DFT-HSE06 predicts that MnPd5 (Cmmm) (remark: without LO-TO splitting) has a top zone-centre optical mode of 214 cm⁻¹.
PBEsol+DMFT predicts that HfRuNiZn (Pmmm) has a maximum PM-phase persistent d-shell moment of 0.000 μB, a largest unscreened (instantaneous) d-shell local moment of 1.404 μB and a quasiparticle mass renormalization of 1.090.
DFT-HSE06 predicts that tetragonal BaCoNiAs2 (I-4m2, tetragonal) (keeping the BaCoNiP2 lattice) has a density of states N(E) averaged over approximately E_F ± 0.2 eV of 0.379 states/eV per atom, a spin polarisation of the electronic states near the Fermi level of 26.71 % and a max. atomic spin moment m_s of 1.657 μB.
DFT-HSE06 gives beta-Bi2Ti4O11 (uniaxially strained by +1% along [010]) a longest Ti bond length in the first coordination shell of 2.250 Å and a mean transverse strain ε_trans of -0.392 %.
DFT-PBEsol gives Cu3VS4 (P-43m) a density of states N(E) averaged over approximately E_F ± 0.2 eV of 0.215 states/eV per atom, a VRH shear modulus G of 18.69 GPa, an isotropic Young's modulus in the Voigt–Reuss–Hill (VRH) scheme of 52.65 GPa, an elastic stiffness constant C11 of 115.8 GPa, an elastic stiffness constant C12 of 85.69 GPa and an elastic stiffness constant C44 of 21.60 GPa.
DFT-PBEsol gives tetragonal CsCo2P2 (I4/mmm, tetragonal) (uniaxial ε_[001] = +1.6%, ε_⊥ = 0) a lowest q = 0 optical phonon frequency ν_opt (minus sign if imaginary) of 70.99 cm⁻¹.
SG4 predicts that tetragonal Cu3Sn (I4/mmm, tetragonal) (remark: doubtful) has a Fermi-surface average of v_F of 9.859 10⁵ m/s.
DFT-r2SCAN gives tetragonal ordered AlP0.5As0.5 (P-4m2, tetragonal) (at a pressure of 2 GPa) a lowest q = 0 optical phonon frequency ν_opt (minus sign if imaginary) of 127.0 cm⁻¹, a lattice thermal conductivity at 300 K, averaged over x, y and z of 68.12 W/m·K, a lattice thermal conductivity κ_⊥ (normal to c) at 300 K of 72.36 W/m·K, a κ_L,c(300 K) of 59.66 W/m·K and a lattice thermal conductivity (κ_xx + κ_yy + κ_zz)/3 at 300 K with one isotope per element of 68.12 W/m·K.